DFT results

cesium rubidium lithium phosphide (Cs₃RbLi₂P₂) [Pm, No. 6], +3% [100] uniaxial strain by r2SCAN+D3(BJ)-ATM => mean clamped-ion dielectric constant 5.450, static refractive index n(0) averaged over directions 2.335
LaO₆PbSb [P312, No. 149], biaxially strained by -1% in the (11-20) plane by SOGGA11 => mean clamped-ion dielectric constant 3.968, static refractive index n(0) averaged over directions 1.992
potassium silver chloride (K₃AgCl₄) [Cmmm, No. 65], constrained to the K₃NaCl₄ lattice by DFT (PBEsol) => mean clamped-ion dielectric constant 2.802, static refractive index n(0) averaged over directions 1.674
BrS₃Sb₂ScSe [Cm, No. 8] by r2SCAN+D3(BJ)-ATM => mean clamped-ion dielectric constant 8.415, static refractive index n(0) averaged over directions 2.901
AlCuSTe [I2₁2₁2₁, No. 24] by r2SCAN meta-GGA (remark: doubtful) => mean clamped-ion dielectric constant 7.405, κ_l,avg (300 K) 4.280 W/m·K, average lattice thermal conductivity of the isotopically pure crystal at room temperature 4.321 W/m·K, static refractive index n(0) averaged over directions 2.721
cesium gallium chloride (Cs₂GaCl₅) [I4mm, No. 107] by r2SCAN meta-GGA => mean clamped-ion dielectric constant 2.485, static refractive index n(0) averaged over directions 1.576, double refraction (n_e − n_o) -0.035
tantalum niobium cobalt silicide (TaNbCo₂Si₂) [P-4m2, No. 115], biaxially strained by -1.5% in the (001) plane by DFT (PBEsol) (remark: doubtful) => mean clamped-ion dielectric constant 20.97, static refractive index n(0) averaged over directions 4.579
strontium calcium tin oxide (SrCa₃Sn₂O₈) [Pm, No. 6] by r2SCAN meta-GGA => mean clamped-ion dielectric constant 3.668, static refractive index n(0) averaged over directions 1.915
yttrium indium fluoride (YInF₄) [C2/c, No. 15] by DFT (PBEsol) => mean clamped-ion dielectric constant 2.938, static refractive index n(0) averaged over directions 1.714
C₇Hf₃Si₄ [R3m, No. 160], constrained to the Ti₃Si₄C₇ lattice by r2SCAN meta-GGA (remark: doubtful) => mean clamped-ion dielectric constant 11.06, static refractive index n(0) averaged over directions 3.326
rubidium magnesium hydride [R-3m, No. 166] by DFT (PBEsol) => mean clamped-ion dielectric constant 3.488, static refractive index n(0) averaged over directions 1.868, double refraction (n_e − n_o) 0.035
Cd₂S₃SeZn₂ [Pm, No. 6] by DFT (PBEsol) (remark: doubtful) => mean clamped-ion dielectric constant 6.481, static refractive index n(0) averaged over directions 2.546
Rb₂SSb₂Te₃ [P1, No. 1] by AK13 => mean clamped-ion dielectric constant 5.357, static refractive index n(0) averaged over directions 2.314
B-vanadia, [001], [010] shear strain component = +3% by r2SCAN+D3(BJ) => mean clamped-ion dielectric constant 7.882, static refractive index n(0) averaged over directions 2.808 [experiment: unstrained V2O5 (Pmmn): electronic permittivity 4, refractive index 2.42]
zirconium lead oxide (ZrPbO₄) [I-4m2, No. 119] by AK13 => mean clamped-ion dielectric constant 4.891, static refractive index n(0) averaged over directions 2.212
FLuS [Cmcm, No. 63] by r2SCAN meta-GGA => mean clamped-ion dielectric constant 5.356, static refractive index n(0) averaged over directions 2.314
magnesium cadmium arsenide (Mg₃CdAs₈) [C222, No. 21] by DFT (PBEsol) (remark: doubtful) => mean clamped-ion dielectric constant 12.51, static refractive index n(0) averaged over directions 3.537
Cs2ZrBr5Cl [Cm] by r2SCAN meta-GGA => mean clamped-ion dielectric constant 3.225, static refractive index n(0) averaged over directions 1.796
Al₅As₄In₂P₃ [R3m, No. 160], biaxially strained by -1% in the (0001) plane by DFT (PBEsol) (remark: doubtful) => mean clamped-ion dielectric constant 9.781, static refractive index n(0) averaged over directions 3.127
Rb2OsO2F4 [C2/m], +0.75% shear strain between [010] and [100] by DFT (PBEsol) (remark: doubtful) => mean clamped-ion dielectric constant 2.675, static refractive index n(0) averaged over directions 1.635
magnesium zinc selenide (MgZn₃Se₄) [P-4m2, No. 115] by r2SCAN+D3(BJ) => mean clamped-ion dielectric constant 5.774, static refractive index n(0) averaged over directions 2.403, double refraction (n_e − n_o) -0.030
BrCs₂I₃Sn [I4mm, No. 107] by GAM (remark: doubtful) => mean clamped-ion dielectric constant 4.019, static refractive index n(0) averaged over directions 2.005
As₂BRb₃ [C2/c, No. 15] by HLE16 => mean clamped-ion dielectric constant 3.571, static refractive index n(0) averaged over directions 1.890
strontium silver oxide (SrAg₂O₂) [I4₁/amd, No. 141] by DFT (PBEsol) => mean clamped-ion dielectric constant 6.280, static refractive index n(0) averaged over directions 2.506